r²SCAN predicts that Mo4Bi2SrO16 (C2/c, no. 15) has a shear modulus of elasticity of 26.6 GPa, a modulus of elasticity in tension of 67.6 GPa, a Poisson's ratio (μ) of 0.27, a mass per unit volume of 5.92 g cm⁻³, an inverse volume compressibility of 46.6 GPa and a universal anisotropic index of 0.60.
r2SCAN+rVV10 predicts that Sn2TlBr5 (I4/mcm, no. 140) has a shear modulus of elasticity of 11.1 GPa, a modulus of elasticity in tension of 27.9 GPa, a Poisson's ratio (μ) of 0.25, a mass per unit volume of 5.71 g cm⁻³, an inverse volume compressibility of 18.8 GPa and a universal anisotropic index of 0.26.
r²SCAN predicts that BaS2O7 (P-1) has a shear modulus of elasticity of 6.6 GPa, a modulus of elasticity in tension of 17.4 GPa, a Poisson's ratio (μ) of 0.33, a mass per unit volume of 2.74 g cm⁻³, an inverse volume compressibility of 8.7 GPa and a universal anisotropic index of 13.
r2SCAN+rVV10 predicts that ordered ZrTe0.5S1.5 (C2/m, no. 12) has a shear modulus of elasticity of 19.9 GPa, a modulus of elasticity in tension of 48.6 GPa, a Poisson's ratio (μ) of 0.22, a mass per unit volume of 4.41 g cm⁻³, an inverse volume compressibility of 20.8 GPa and a universal anisotropic index of 5.7.
r2SCAN+U predicts that VTa2Ba3O9 (P-3m1, no. 164) has a shear modulus of elasticity of 96.9 GPa, a modulus of elasticity in tension of 239 GPa, a Poisson's ratio (μ) of 0.23, a mass per unit volume of 7.82 g cm⁻³, an inverse volume compressibility of 149 GPa and a universal anisotropic index of 0.00.
r²SCAN gives ordered ScAs0.5P0.5 (R-3m, no. 166) a shear modulus of elasticity of 64.9 GPa, a modulus of elasticity in tension of 159 GPa, a Poisson's ratio (μ) of 0.23, a mass per unit volume of 4.14 g cm⁻³, an inverse volume compressibility of 97.0 GPa and a universal anisotropic index of 0.34.
r²SCAN gives Cu4Mg7La3 (C2/m, no. 12) a shear modulus of elasticity of 12.7 GPa, a modulus of elasticity in tension of 35.0 GPa, a Poisson's ratio (μ) of 0.38, a mass per unit volume of 4.44 g cm⁻³, an inverse volume compressibility of 48.6 GPa and a universal anisotropic index of 1.7.
r²SCAN predicts that La4Ni2N (C2/m) has a shear modulus of elasticity of 18.1 GPa, a modulus of elasticity in tension of 48.6 GPa, a Poisson's ratio (μ) of 0.34, a mass per unit volume of 6.94 g cm⁻³, an inverse volume compressibility of 50.1 GPa and a universal anisotropic index of 0.58.
r²SCAN gives Al8Mn4Nd (I4/mmm, no. 139) a shear modulus of elasticity of 77.7 GPa, a modulus of elasticity in tension of 182 GPa, a Poisson's ratio (μ) of 0.17, a mass per unit volume of 4.67 g cm⁻³, an inverse volume compressibility of 92.4 GPa and a universal anisotropic index of 0.14.
r²SCAN gives Zn2HgO3 (Fdd2, no. 43) a shear modulus of elasticity of 24.3 GPa, a modulus of elasticity in tension of 68.6 GPa, a Poisson's ratio (μ) of 0.41, a mass per unit volume of 7.81 g cm⁻³, an inverse volume compressibility of 126 GPa and a universal anisotropic index of 1.6.
r²SCAN predicts that Nb2Mn (I4/mmm) has a shear modulus of elasticity of 75.4 GPa, a modulus of elasticity in tension of 202 GPa, a Poisson's ratio (μ) of 0.34, a mass per unit volume of 8.55 g cm⁻³, an inverse volume compressibility of 209 GPa and a universal anisotropic index of 0.20.
r²SCAN predicts that Sc5CuSe4 (I4/m, no. 87) has a shear modulus of elasticity of 50.6 GPa, a modulus of elasticity in tension of 126 GPa, a Poisson's ratio (μ) of 0.24, a mass per unit volume of 4.98 g cm⁻³, an inverse volume compressibility of 81.3 GPa and a universal anisotropic index of 0.51.